Calculated properties

## Br2Cl9Ru4Se [Cm], small pair separation
r2SCAN+D3(BJ)-ATM results
density of states N(E) averaged over approximately EF ± 0.4 eV: 0.578 states/eV per atom

## AlPdV6 [Pm-3], neutral Pd vacancy, simulation box of 32 atoms
MS-PBEl results
density of states N(E) averaged over approximately EF ± 0.4 eV: 1.294 states/eV per atom

## C3Hf2SiW2 [P63/mmc], P substituting for C (next to 6 W), doped with 5.56% phosphorus
DFT (r2SCAN) results
density of states N(E) averaged over approximately EF ± 0.4 eV: 0.353 states/eV per atom

## LaYGa2 [P4/mmm], neutral Y-on-Ga antisite, 32-atom cell
DFT-PBEsol results
density of states N(E) averaged over approximately EF ± 0.4 eV: 0.726 states/eV per atom

## SeSnTe [P21/m]
HSEsol results
density of states N(E) averaged over approximately EF ± 0.4 eV: 0.178 states/eV per atom

## GeNi2 [P63/mmc], Ta substituting for Ge, doped with 16.7% tantalum
DFT (r2SCAN) results
density of states N(E) averaged over approximately EF ± 0.4 eV: 0.493 states/eV per atom

## AsSc4Te3 [Cmmm]
BEEF-vdW results
density of states N(E) averaged over approximately EF ± 0.4 eV: 0.614 states/eV per atom

## Al2Cu3Ni [P3m1], Pt substituting for Ni (next to 6 Cu and 6 Ni), doped with 25% platinum
DFT (r2SCAN) results
density of states N(E) averaged over approximately EF ± 0.4 eV: 0.419 states/eV per atom
spin polarization near the Fermi level: -10.02 %
cell spin magnetic moment: 0.477 μB

## Mo2NbSe8Ti [Pmm2]
r2SCAN+rVV10 results
density of states N(E) averaged over approximately EF ± 0.4 eV: 0.546 states/eV per atom

## CaPdPtAu4 [I-4m2]
r2SCAN+SOC results
density of states N(E) averaged over approximately EF ± 0.4 eV: 0.403 states/eV per atom
enthalpy of mixing ΔH_mix from the I4/mmm end members CaPd2Au4 and CaPt2Au4: -0.712 meV per atom

## Mg2NbIn [P4/mmm], Cd substituting for In, 1 in 8
hybrid DFT (HSE06) results
density of states N(E) averaged over approximately EF ± 0.4 eV: 0.305 states/eV per atom

## Au5Mg2Pd5 [C2/m], neutral Mg on the Pd site (next to 6 Au, 2 Mg and 4 Pd), simulation box of 36 atoms
DFT (r2SCAN) results
density of states N(E) averaged over approximately EF ± 0.4 eV: 0.321 states/eV per atom

## Cd2Ge2Sr [I4/mmm], Ga substituting for Ge, sublattice concentration 1/10
r2SCAN+SOC results
density of states N(E) averaged over approximately EF ± 0.4 eV: 0.286 states/eV per atom

## Au3In3Sb [R-3]
HSEsol results
density of states N(E) averaged over approximately EF ± 0.4 eV: 0.336 states/eV per atom

## TaNb7AsP7 [P2]
HSE12s results
density of states N(E) averaged over approximately EF ± 0.4 eV: 0.159 states/eV per atom

## Ag4As2Ba [P42/mnm], Se substituting for As, sublattice concentration 1/8
MGGAC results
density of states N(E) averaged over approximately EF ± 0.4 eV: 0.168 states/eV per atom

## TiAgCuAl [P4mm], neutral Al vacancy, 32-atom cell
vdW-DF-cx results
density of states N(E) averaged over approximately EF ± 0.4 eV: 0.775 states/eV per atom

## ordered Sn0.5GeSi0.5Pb [Cm]
TASK results
density of states N(E) averaged over approximately EF ± 0.4 eV: 0.123 states/eV per atom

## HfIrRhSn [I-4m2], neutral Ir vacancy, simulation box of 32 atoms
OFR2 results
remark: doubtful: the average over energy may be far from the value at the Fermi level itself, and can even change the other way
density of states N(E) averaged over approximately EF ± 0.4 eV: 0.339 states/eV per atom

## MnSe [R-3m], Sb substituting for Se (site 1 of 2), sublattice concentration 1/12
DFT (r2SCAN) results
remark: not the ground state
density of states N(E) averaged over approximately EF ± 0.4 eV: 0.399 states/eV per atom
spin polarization near the Fermi level: 3.18 %
cell spin magnetic moment: 54.55 μB
maximum local spin moment: 4.301 μB

## CrMn4O8 [C2/m]
hybrid DFT (HSE06) results
remark: not the ground state
density of states N(E) averaged over approximately EF ± 0.4 eV: 0.006 states/eV per atom
maximum local spin moment: 4.360 μB

## Hf2NiSi2 [P4/mbm]
hybrid DFT (HSE06) results
density of states N(E) averaged over approximately EF ± 0.4 eV: 0.271 states/eV per atom
G_Hill: 103.1 GPa
Hill-averaged Young's modulus: 256.8 GPa
elastic modulus C11: 255.7 GPa
elastic modulus C12: 111.5 GPa
elastic modulus C13: 125.8 GPa

## Mo2NbTa4 [Cmmm]
rev-vdW-DF2 results
density of states N(E) averaged over approximately EF ± 0.4 eV: 0.919 states/eV per atom

## As4NiPd3Zr3 [Pm]
HISS results
density of states N(E) averaged over approximately EF ± 0.4 eV: 0.144 states/eV per atom

## Al2YZn2 [I4/mmm], neutral Al vacancy, simulation box of 25 atoms
hybrid DFT (HSE06) results
density of states N(E) averaged over approximately EF ± 0.4 eV: 0.296 states/eV per atom

## ordered Hf0.5Ti0.5Se1.5Te0.5 [P21/m]
vdW-DF-cx results
remark: doubtful: the average over energy may be far from the value at the Fermi level itself, and can even change the other way
density of states N(E) averaged over approximately EF ± 0.4 eV: 0.389 states/eV per atom

## Co4NiCu2 [R3m], Ir substituting for Co (next to 6 Co, 3 Cu and 3 Ni), 6.25% Ir
EV93 results
density of states N(E) averaged over approximately EF ± 0.4 eV: 0.949 states/eV per atom
spin polarization near the Fermi level: -63.53 %
cell spin magnetic moment: 28.18 μB
maximum local spin moment: 1.737 μB

## Ca2RuZn3 [R-3m], Li substituting for Ca, sublattice concentration 1/8
DFT-PBEsol results
density of states N(E) averaged over approximately EF ± 0.4 eV: 0.448 states/eV per atom

## NiRh [I41/amd], neutral Rh vacancy, simulation box of 36 atoms
DFT (r2SCAN) results
density of states N(E) averaged over approximately EF ± 0.4 eV: 1.615 states/eV per atom

## CoGaIrSc [F-43m], La substituting for Sc, sublattice concentration 1/8
hybrid DFT (HSE06) results
density of states N(E) averaged over approximately EF ± 0.4 eV: 0.169 states/eV per atom

## Ca6In2O [Fm-3m], S substituting for O, sublattice concentration 1/4
DFT (r2SCAN) results
remark: doubtful
density of states N(E) averaged over approximately EF ± 0.4 eV: 0.665 states/eV per atom

## rhombohedral CuLaO3, Ca substituting for La, sublattice concentration 1/8
PBEsol+U results
density of states N(E) averaged over approximately EF ± 0.4 eV: 0.265 states/eV per atom